DFT results

With rev-vdW-DF2, we obtain for the band of the skeletal bend at C bonded to C and three F (mixed with the skeletal bend at C bonded to C and two O; the 3rd highest in wavenumber of 4 such; 3 modes per cell) at the reacting site after the step OH* + CF3COOH → O2CCF3* + H2O on hydroxyl-terminated monoclinic HfO2(-111) with 2.3 terminal and 2.3 bridged OH per nm² (1.3 nm² surface cell) (remark: such values missed their lab check in r2SCAN+rVV10; the product may have lower forms) a harmonic wavenumber (intensity-weighted mean) of 471 cm-1.

With r²SCAN+rVV10, we obtain for a gain peak (mostly the Ge-H stretch of GeH bonded to three Si) in the infrared difference spectrum (after less before, reacting groups only, field normal to the surface, 20 cm-1 line width) of the step AsH3(g) → AsH2* + H* (at neighbouring atoms of two dimers in one row (bare Si and bare Ge)) on clean, 2×1-reconstructed (001) face of silicon (2.4 nm² surface cell) (remark: the product may have lower forms) a harmonic wavenumber of 2094 cm-1.

With DFT-PBEsol, we obtain for an O–O defect pair (O(i)–O(i)) in diamond-cubic Ge (Fd-3m, #227) (at the measured lattice, charge 0, Cs symmetry, local vibrational mode: the highest of 4, shared by the defect's O and O) a harmonic wavenumber (64-site cell, one k-point) of 743 cm-1.

Calculations on Y on Zr's site next to interstitial H in HfZrO4 (Pc) (polar orthorhombic phase, Hf and Zr in alternate (001) planes, charge -2, C1 symmetry, local vibrational mode: the 3rd highest of 3) with HSE06 at r²SCAN's lattice yield a harmonic wavenumber (96-site cell, one k-point) of 1112 cm-1.

With PBEsol at r²SCAN's lattice, we obtain for a P–H defect pair (P(Si)–H(i)) in zinc blende SiGe (F-43m, #216) (an ordered alloy, charge 0, C3v symmetry, local vibrational mode: the 2nd highest of 2, a bend or wag of H across its bond to P, 2-fold degenerate) (remark: may depend on the cell's size and k-points) a harmonic wavenumber of 808 cm-1.

With r²SCAN+rVV10, we obtain for a gain peak (mostly the antisymmetric C-H stretch of CH2 bonded to C and Si) in the infrared difference spectrum (after less before, reacting groups only, field normal to the surface, 20 cm-1 line width) of the step O-H* + Si(nPr)Cl3 → O-Si(nPr)Cl2* + HCl on amorphous SiO2 with 4.1 OH per nm² (1.5 nm² cell) (remark: such values missed their lab check in r2SCAN+rVV10; one small patch, and a learned potential made the glass; the product may have lower forms) a harmonic wavenumber of 3058 cm-1.

With DFT (r2SCAN), we obtain for B on Si's site next to interstitial H in Si2N2O (Cmc21) (charge 0, C1 symmetry, local vibrational mode: the 2nd highest of 2, in a phonon gap) (remark: its lab check passed, but had no case like this) a harmonic wavenumber of 857 cm-1 and a harmonic wavenumber (¹⁸O in place of ¹⁶O at an O 0.96 Å from the defect's H) of 837 cm-1.

Calculations on the band of the Ga-O stretch of OH bonded to Ga (mixed with the torsion of OH bonded to Ga; motion of the slab's own bonds; 10 modes per cell) on GaN(0001), with OH on three in four of the top Ga atoms and H2O on the rest (1.0 nm² cell) with rev-vdW-DF2 (remark: the slab has an unscreened polarization field) yield a harmonic wavenumber (intensity-weighted mean) of 574 cm-1.

With DFT (r2SCAN), we obtain for a N–vacancy defect pair (N(O)–V(In)) in cubic In2O3 (charge +2, C1 symmetry, further mode above the host's phonon bands: the 4th highest of 4, largest on an O with 4 In as neighbours) (remark: the defect has a further local mode, which wasn't calculated) a harmonic wavenumber of 643 cm-1.

Calculations on a Si-on-Ga substitution (Si(Ga)) in ZnGaInO4 (P2/m, #10) (Ga and Zn ordered in rows, charge +1, Cs symmetry, local vibrational mode: the highest of 4, mainly a stretch of O-Si) with PBEsol at r²SCAN's lattice (remark: its lab check passed, but had no case like this) yield a harmonic wavenumber of 860 cm-1.

With rev-vdW-DF2, we obtain for the band of the wag of NH2 bonded to Al (mixed with the torsion of NH2 bonded to Al; 5 modes per cell) at the reacting site before the step N-H* + MoO2Cl2 → N-MoO2Cl* + HCl on AlN(10-10) passivated with one NH2 group on every outermost Al and one H atom on every outermost N (0.9 nm² surface cell) (remark: less sure, as it couples to atoms that were held) a harmonic wavenumber (intensity-weighted mean) of 634 cm-1.

With PBEsol at r²SCAN's lattice, we obtain for a Mg–O defect pair (Mg(Si)–O(i)) in 4H-SiC (4H polytype, charge -2, C1 symmetry, local vibrational mode: the 2nd highest of 2 found about its light atoms, mostly of atoms other than the defect's O) a harmonic wavenumber of 1068 cm-1.

With PBEsol at r²SCAN's lattice, we obtain for a Na–H defect pair (Na(Cu)–H(i)) in cuprite (Cu2O) (charge 0, C1 but nearly Cs symmetry, local vibrational mode: the highest of 3) a harmonic wavenumber of 1151 cm-1.

With r²SCAN+rVV10, we obtain for the band of the O-H stretch of OH bonded to two Al (the lower in wavenumber of 2 such; one mode per cell) at the reacting site before the step O-H* + SiMe3Cl → O-SiMe3* + HCl on α-Al2O3(0001) (hydroxylated, bridging OH: 15.3 nm⁻²) (1.4 nm² surface cell) (remark: such values missed their lab check in r2SCAN+rVV10) a harmonic wavenumber of 3806 cm-1, an anharmonic wavenumber (Morse estimate) of 3619 cm-1 and a harmonic wavenumber with D in place of H of 2769 cm-1.

Calculations on a P–Si defect pair (P(In)–Si(In)) in zinc blende InP (charge +1, Cs symmetry, local vibrational mode: the highest of 10 found about its light atoms, mainly a stretch of P-Si) with RPBE at r²SCAN's lattice (remark: the defect has a further local mode, which wasn't calculated; further local modes may be missing) yield a harmonic wavenumber (64-site cell, one k-point) of 462 cm-1.

Calculations on N on the Si site (N(Si)) in beta-Si3N4 (charge +2, Cs symmetry, local vibrational mode: the highest of 4) with HSE06 at r²SCAN's lattice yield a harmonic wavenumber of 1260 cm-1.